Computed values

Compound  Space group  Method  Calculated least direct gap [eV]
Pb2ZnSi2O7  P42/mnm  HSE06  4.27